Crystal	Symmetry	Case	Method	Remark	Result
Na$_{2}$UN$_{3}$	No. 12	-	r²SCAN	-	volume per atom 14.5 Å³ per atom
HfAs$_{2}$ (hafnium diarsenide)	No. 140	-	r²SCAN	-	spectral reflectance R(λ) at 450 nm 51 %; spectral reflectance R(λ) at 550 nm 47 %; spectral reflectance R(λ) at 633 nm 45 %; spectral reflectance R(λ) at 650 nm 44 %
Ca$_{2}$CuP$_{2}$	No. 12	-	r²SCAN	-	imaginary part of the interband dielectric function at 3 eV 11; imaginary part of the interband dielectric function at 5 eV 7.2
C4H16Ga2MnN4S4	C2/c	-	HSE	-	computed minimum vertical gap between the valence and conduction bands 4.16 eV
EuCO2Cl	C2/m	-	r²SCAN	-	average Bader charge of Eu 1.74 e; average Bader charge of C 1.66 e; average Bader charge of O -1.30 e; average Bader charge of Cl -0.80 e
ordered Ge$_{0.3125}$Si$_{0.6875}$	No. 8	-	r²SCAN shifted to the HSE06 gap	-	index of refraction along b at a wavelength of 589 nm 3.97; index of refraction at 589 nm for light polarized perpendicular to the ab-plane 3.97; refractive index at 589 nm for light polarized along a 4.00
Ni$_{5}$Ir$_{4}$Si$_{4}$	No. 87	-	r²SCAN	-	bare conduction-electron plasma energy E$_{p}$ 3.76 eV; smallest principal Drude plasma energy ħω_p 3.68 eV; lowest plasmon frequency 23.30 eV; localised surface plasmon Q factor (−ε$_{1}$/ε$_{2}$) for 633 nm light 0.18; solar absorptance of an opaque sample 40 %; light transmittance τ$_{v}$ of a 10 nm layer 24 %
TlAuH2Cl8	P-1	-	r²SCAN+rVV10	-	bulk modulus B$_{0}$ 10 GPa
Sc$_{3}$IrSi$_{3}$	No. 62	193Ir Mössbauer spectroscopy	r²SCAN	-	isomer shift at Ir nuclei with respect to a metallic Ir absorber 0.30 mm/s
Nd$_{3}$Si$_{2}$O$_{8}$Cl	No. 15	-	r²SCAN	4f levels left out	hull distance 0.0 meV atom⁻¹; crystal density 5.49 g/cm^3
LaRhAu2	I4/mmm	-	r²SCAN	-	imaginary part of the interband dielectric function at 3 eV 14; imaginary part of the interband dielectric function at 5 eV 10
CdHCl	No. 14	-	r²SCAN	-	electron density-of-states effective mass 0.35 mₑ; effective density of states in the conduction band at 300 K 5.3e+18 per cm³; energy separation to the next conduction band 0.95 eV; m$_{h}$* 1.0 mₑ; valence band DOS mass 1.7 mₑ; VB effective density of states at 300 K 5.8e+19 per cm³